First-principles data

* HfSn2S6 [R-3, No. 148]: vdW-DF elastic tensor component C13 7.99 GPa, elastic tensor component C33 20.63 GPa, elastic tensor component C44 5.88 GPa, Voigt-Reuss-Hill Poisson ratio ν_VRH 0.252
* ordered In0.5Ga0.125Al0.375As [I-4m2, No. 119]: DFT (PBEsol) elastic tensor component C13 48.67 GPa, elastic tensor component C33 90.85 GPa, elastic tensor component C44 42.32 GPa, Voigt-Reuss-Hill Poisson ratio ν_VRH 0.281, calculated Vickers hardness (empirical relation) 4.902 GPa, longitudinal sound speed in the polycrystalline material 4.635 km/s
* Pb3CdSTe3 [R3m, No. 160]: DFT (PBEsol) elastic tensor component C13 40.25 GPa, elastic tensor component C33 68.90 GPa, elastic tensor component C44 25.37 GPa, Voigt-Reuss-Hill Poisson ratio ν_VRH 0.323, longitudinal sound speed in the polycrystalline material 3.124 km/s, aggregate shear-wave velocity VS 1.598 km/s
* Sc2TiGaO [P4/mmm, No. 123]: HSE06 hybrid DFT elastic tensor component C13 71.31 GPa, elastic tensor component C33 244.5 GPa, elastic tensor component C44 57.28 GPa, maximum site-projected spin moment 0.810 μB, Voigt-Reuss-Hill Poisson ratio ν_VRH 0.256, longitudinal sound speed in the polycrystalline material 6.499 km/s
* ordered Ga0.4Al0.6N [R3m, No. 160]: DFT (PBEsol) elastic tensor component C13 84.86 GPa, elastic tensor component C33 418.5 GPa, elastic tensor component C44 97.26 GPa, Voigt-Reuss-Hill Poisson ratio ν_VRH 0.259, calculated Vickers hardness (empirical relation) 17.03 GPa, longitudinal sound speed in the polycrystalline material 8.825 km/s
* SrLa2S2F4 [I4/mmm, No. 139]: HISS+SOC elastic tensor component C13 65.08 GPa, elastic tensor component C33 144.5 GPa, elastic tensor component C44 50.29 GPa, Voigt-Reuss-Hill Poisson ratio ν_VRH 0.275, longitudinal sound speed in the polycrystalline material 5.560 km/s, aggregate shear-wave velocity VS 3.098 km/s
* RbMgBi [P4/nmm, No. 129]: DFT-LDA elastic tensor component C13 14.13 GPa, elastic tensor component C33 34.62 GPa, elastic tensor component C44 8.80 GPa, Voigt-Reuss-Hill Poisson ratio ν_VRH 0.260, longitudinal sound speed in the polycrystalline material 2.783 km/s, aggregate shear-wave velocity VS 1.585 km/s
* Ca2In2S5 [P-3m1]: rVV10 elastic tensor component C13 24.79 GPa, elastic tensor component C33 60.29 GPa, elastic tensor component C44 11.81 GPa, Voigt-Reuss-Hill Poisson ratio ν_VRH 0.323
* Al7As6Sb [R3m, No. 160]: DFT (PBEsol) elastic tensor component C13 36.27 GPa, elastic tensor component C33 134.9 GPa, elastic tensor component C44 32.82 GPa, Voigt-Reuss-Hill Poisson ratio ν_VRH 0.269, calculated Vickers hardness (empirical relation) 5.662 GPa, longitudinal sound speed in the polycrystalline material 5.582 km/s
* BaEu4Li [P4/mmm, No. 123]: DFT (PBEsol) elastic tensor component C13 11.40 GPa, elastic tensor component C33 20.90 GPa, elastic tensor component C44 14.98 GPa, maximum site-projected spin moment 7.327 μB, Voigt-Reuss-Hill Poisson ratio ν_VRH 0.218, longitudinal sound speed in the polycrystalline material 2.243 km/s
* TiCr2CN2 [P3m1, No. 156]: DFT (PBEsol) elastic tensor component C13 164.4 GPa, elastic tensor component C33 803.0 GPa, elastic tensor component C44 216.4 GPa, maximum site-projected spin moment 0.113 μB, Voigt-Reuss-Hill Poisson ratio ν_VRH 0.240, longitudinal sound speed in the polycrystalline material 9.881 km/s
* Hf2InO [R3m]: DFT (PBEsol) elastic tensor component C13 131.6 GPa, elastic tensor component C33 203.7 GPa, elastic tensor component C44 43.69 GPa, Drude plasma energy ħω_p averaged over directions 3.116 eV, in-plane Drude plasma frequency 2.956 eV, Drude ħω_p (c-axis component) 3.413 eV
* KLiMgSe2 [I-4m2, No. 119]: DFT (PBEsol) elastic tensor component C13 10.80 GPa, elastic tensor component C33 40.68 GPa, elastic tensor component C44 3.90 GPa, Voigt-Reuss-Hill Poisson ratio ν_VRH 0.309
* CsScS2 [P-3m1, No. 164]: DFT (PBEsol) elastic tensor component C13 24.53 GPa, elastic tensor component C33 120.3 GPa, elastic tensor component C44 24.20 GPa, Voigt-Reuss-Hill Poisson ratio ν_VRH 0.260, longitudinal sound speed in the polycrystalline material 4.705 km/s, aggregate shear-wave velocity VS 2.680 km/s
* LaLuCu2O2Te2 [P4mm, No. 99]: HSE06 hybrid DFT elastic tensor component C13 49.61 GPa, elastic tensor component C33 97.30 GPa, elastic tensor component C44 13.27 GPa, Voigt-Reuss-Hill Poisson ratio ν_VRH 0.342
* AgRh2Si [P4/mmm, No. 123]: DFT (PBEsol) elastic tensor component C13 149.8 GPa, elastic tensor component C33 253.0 GPa, elastic tensor component C44 86.04 GPa, Drude plasma energy ħω_p averaged over directions 5.546 eV, in-plane Drude plasma frequency 5.906 eV, Drude ħω_p (c-axis component) 4.745 eV
* Li2BeSnSe4 [I-4, No. 82]: DFT (PBEsol) elastic tensor component C13 33.87 GPa, elastic tensor component C33 52.61 GPa, elastic tensor component C44 26.60 GPa, Voigt-Reuss-Hill Poisson ratio ν_VRH 0.304, longitudinal sound speed in the polycrystalline material 3.829 km/s, aggregate shear-wave velocity VS 2.032 km/s
* WVN [P3m1, No. 156]: DFT (PBEsol) elastic tensor component C13 257.9 GPa, elastic tensor component C33 450.1 GPa, elastic tensor component C44 122.4 GPa, Drude plasma energy ħω_p averaged over directions 6.871 eV, in-plane Drude plasma frequency 6.658 eV, Drude ħω_p (c-axis component) 7.278 eV
* ordered Ba0.25Ca0.75Te [P4/mmm, No. 123]: DFT (PBEsol) elastic tensor component C13 12.12 GPa, elastic tensor component C33 89.57 GPa, elastic tensor component C44 15.10 GPa, Voigt-Reuss-Hill Poisson ratio ν_VRH 0.254, longitudinal sound speed in the polycrystalline material 3.786 km/s, aggregate shear-wave velocity VS 2.174 km/s
* FeNiF6 [R-3, No. 148]: DFT (PBEsol) elastic tensor component C13 28.22 GPa, elastic tensor component C33 112.8 GPa, elastic tensor component C44 46.33 GPa, maximum site-projected spin moment 3.448 μB, Voigt-Reuss-Hill Poisson ratio ν_VRH 0.106, longitudinal sound speed in the polycrystalline material 4.358 km/s
* NaLiTe [P4/nmm]: DFT-LDA elastic tensor component C13 18.13 GPa, elastic tensor component C33 45.88 GPa, elastic tensor component C44 15.42 GPa, Voigt-Reuss-Hill Poisson ratio ν_VRH 0.257, longitudinal sound speed in the polycrystalline material 3.635 km/s, aggregate shear-wave velocity VS 2.080 km/s
* ordered Cd0.25Hg0.25Zn0.5Te [P-42m, No. 111]: DFT (PBEsol) elastic tensor component C13 38.33 GPa, elastic tensor component C33 61.80 GPa, elastic tensor component C44 25.06 GPa, Voigt-Reuss-Hill Poisson ratio ν_VRH 0.324, longitudinal sound speed in the polycrystalline material 3.306 km/s, aggregate shear-wave velocity VS 1.686 km/s
* Ba2SnS3 [P-3m1, No. 164]: DFT-LDA elastic tensor component C13 44.85 GPa, elastic tensor component C33 77.65 GPa, elastic tensor component C44 42.45 GPa, Voigt-Reuss-Hill Poisson ratio ν_VRH 0.289, longitudinal sound speed in the polycrystalline material 4.374 km/s, aggregate shear-wave velocity VS 2.383 km/s
* Na4BaAs2 [R-3m, No. 166]: DFT (PBEsol) elastic tensor component C13 13.51 GPa, elastic tensor component C33 44.07 GPa, elastic tensor component C44 15.32 GPa, Voigt-Reuss-Hill Poisson ratio ν_VRH 0.240, longitudinal sound speed in the polycrystalline material 3.892 km/s, aggregate shear-wave velocity VS 2.276 km/s
* CsY2TlTe4 [P-6m2, No. 187]: DFT (PBEsol) elastic tensor component C13 22.28 GPa, elastic tensor component C33 60.45 GPa, elastic tensor component C44 21.99 GPa, Voigt-Reuss-Hill Poisson ratio ν_VRH 0.262, longitudinal sound speed in the polycrystalline material 3.065 km/s, aggregate shear-wave velocity VS 1.740 km/s
* Zr2TaRh [P4/mmm]: HSE06 hybrid DFT elastic tensor component C13 122.0 GPa, elastic tensor component C33 210.6 GPa, elastic tensor component C44 76.43 GPa, Voigt-Reuss-Hill Poisson ratio ν_VRH 0.326, longitudinal sound speed in the polycrystalline material 4.888 km/s, aggregate shear-wave velocity VS 2.486 km/s
* ReVS3Te [P3m1, No. 156]: rVV10 elastic tensor component C13 11.09 GPa, elastic tensor component C33 58.56 GPa, elastic tensor component C44 9.44 GPa, maximum site-projected spin moment 0.642 μB, Voigt-Reuss-Hill Poisson ratio ν_VRH 0.351
* BaCdAsH [P4/nmm, No. 129]: DFT (PBEsol) elastic tensor component C13 29.33 GPa, elastic tensor component C33 37.81 GPa, elastic tensor component C44 32.12 GPa, Voigt-Reuss-Hill Poisson ratio ν_VRH 0.239, longitudinal sound speed in the polycrystalline material 3.476 km/s, aggregate shear-wave velocity VS 2.036 km/s
* RuIr [P4/mmm]: DFT-LDA elastic tensor component C13 260.9 GPa, elastic tensor component C33 642.0 GPa, elastic tensor component C44 299.4 GPa, Voigt-Reuss-Hill Poisson ratio ν_VRH 0.235, longitudinal sound speed in the polycrystalline material 6.348 km/s, aggregate shear-wave velocity VS 3.735 km/s
* ordered In0.5Al2.5N2P [R3, No. 146]: DFT (PBEsol) elastic tensor component C13 57.69 GPa, elastic tensor component C33 173.3 GPa, elastic tensor component C44 31.09 GPa, Voigt-Reuss-Hill Poisson ratio ν_VRH 0.311, longitudinal sound speed in the polycrystalline material 7.210 km/s, aggregate shear-wave velocity VS 3.774 km/s
* Mg2Ga2S3Te2 [P-3m1, No. 164]: rev-vdW-DF2 elastic tensor component C13 12.82 GPa, elastic tensor component C33 51.38 GPa, elastic tensor component C44 14.81 GPa, Voigt-Reuss-Hill Poisson ratio ν_VRH 0.248
* ordered Rb0.5Na0.5ZnP [P-3m1, No. 164]: GAM elastic tensor component C13 7.90 GPa, elastic tensor component C33 41.41 GPa, elastic tensor component C44 13.69 GPa, Voigt-Reuss-Hill Poisson ratio ν_VRH 0.240, longitudinal sound speed in the polycrystalline material 4.349 km/s, aggregate shear-wave velocity VS 2.544 km/s